Simulation summary

Within r2SCAN+U, PuPb2SrO6 in C2/m is found to have a Pu 5f orbital occupancy per atom of 4.7, a VBM-referenced center of mass of the occupied Pu 5f partial DOS of -1.87 eV, an O 2p orbital occupancy per atom of 4.7 and a VBM-referenced center of mass of the occupied O 2p partial DOS of -2.29 eV.

Within r²SCAN, HfSc in Pmmn is found to have a DOS(E_F) of 1.36 per eV per atom.

UK2RbCl6 in R3 was studied in r2SCAN+U, where its DOS effective mass m_d* of the conduction band equals 0.94 mₑ, its effective density of states for electrons at T = 300 K equals 2.3e+19 cm⁻³, its E(next same-spin CB) − E(lowest CB) equals 0.10 eV, its separation between E_c↑ and E_c↓ equals 0.12 eV, its hole DOS effective mass equals 41 mₑ and its effective valence band density of states (300 K) equals 6.6e+21 cm⁻³.

Within HSE06, AcKSeS in R3m is found to have a theoretical energy gap of 3.45 eV.